DFT results

## Be4SeO7 (space group R3)
DFT (PBEsol) results
highest phonon frequency at q = 0 for the cell used in the calculation: 817.7 cm^-1

## Zn<sub>4</sub>SiGe<sub>3</sub>O<sub>12</sub> (space group No. 8)
MACE-MPA-0 (machine-learned potential) results
remark: doubtful: it relaxed to a cell whose proportions differ from the given one's by over 8%
highest phonon frequency at q = 0 for the cell used in the calculation: 960.5 cm^-1
E<sub>mix</sub> (ref. ZnSiO<sub>3</sub> and ZnGeO<sub>3</sub>, both Ibam): 3.929 meV per atom

## Sr<sub>4</sub>SiGeF<sub>16</sub> (space group No. 12)
PET-MAD-S 1.6 (machine-learned potential) results
highest phonon frequency at q = 0 for the cell used in the calculation: 812.4 cm^-1
E<sub>mix</sub> (ref. Sr<sub>2</sub>SiF<sub>8</sub> and Sr<sub>2</sub>GeF<sub>8</sub>, both C2/m): 1.328 meV per atom

## Sr2MgV2O8 (space group R-3m)
PET-OMat-S (machine-learned potential) results
highest phonon frequency at q = 0 for the cell used in the calculation: 979.8 cm^-1

## YGaN<sub>2</sub> (space group No. 152)
PET-OMAD-S (machine-learned potential) results
highest phonon frequency at q = 0 for the cell used in the calculation: 739.7 cm^-1

## SnGe3O6 (space group R3)
rev-vdW-DF2 results
highest phonon frequency at q = 0 for the cell used in the calculation: 623.6 cm^-1
median optical transition energy E<sub>med</sub>: 6.778 eV
E<sub>mix</sub> (ref. Sn<sub>2</sub>O<sub>3</sub> and Ge<sub>2</sub>O<sub>3</sub>, both R-3): 58.17 meV per atom
directionally averaged hole effective mass (harmonic mean): 1.197 mₑ

## YAl2InN4 (space group P2/m)
HSE06 hybrid DFT results
highest phonon frequency at q = 0 for the cell used in the calculation: 676.1 cm^-1

## Pb2ScBiO6 (space group R-3)
DFT (PBEsol) results
highest phonon frequency at q = 0 for the cell used in the calculation: 673.3 cm^-1

## ZnHgPb<sub>8</sub>Se<sub>8</sub>Te<sub>2</sub> (space group No. 38)
PET-OMAD-S (machine-learned potential) results
highest phonon frequency at q = 0 for the cell used in the calculation: 204.6 cm^-1

## Zn<sub>5</sub>TeS<sub>2</sub>Se<sub>2</sub> (space group No. 1)
r2SCAN+D4 results
highest phonon frequency at q = 0 for the cell used in the calculation: 311.0 cm^-1

## Tl<sub>3</sub>AsSe<sub>2</sub>S (space group No. 8)
DFT-LDA results
highest phonon frequency at q = 0 for the cell used in the calculation: 332.8 cm^-1

## TiAuCu<sub>2</sub> (space group No. 225)
EAM (force field) results
highest phonon frequency at q = 0 for the cell used in the calculation: 245.2 cm^-1

## HgPbGe<sub>4</sub>Se<sub>4</sub>Te<sub>2</sub> (space group No. 8)
MACE-MPA-0 (machine-learned potential) results
highest phonon frequency at q = 0 for the cell used in the calculation: 180.0 cm^-1

## Ge2O3 (space group R-3)
rev-vdW-DF2 results
highest phonon frequency at q = 0 for the cell used in the calculation: 668.1 cm^-1
median optical transition energy E<sub>med</sub>: 7.117 eV
directionally averaged hole effective mass (harmonic mean): 0.902 mₑ

## GeSSe (space group Pccm)
PET-MAD-S 1.6+D3(BJ) (machine-learned potential) results
remark: doubtful: it relaxed to a cell whose proportions differ from the given one's by over 8%
highest phonon frequency at q = 0 for the cell used in the calculation: 448.2 cm^-1